Crystal; Space group; Method; Result
monoclinic MnCu₂Au₂; C2/m, No. 12; r2SCAN + SOC; "m_orb(Mn) for M ∥ [0.34 0 1] -0.010 μ_B; m_orb(Mn) for M ∥ b 0.000 μ_B"
tetragonal Ti₂CrIr₂AgAl₂; P-4m2, No. 115; r2SCAN + SOC; "orbital magnetic moment of titanium with spins along c -0.018 μ_B; orbital magnetic moment of chromium with spins along c 0.039 μ_B; local orbital moment on Ti for spin quantisation along the a axis -0.011 μ_B; local orbital moment on Cr for spin quantisation along the a axis 0.060 μ_B"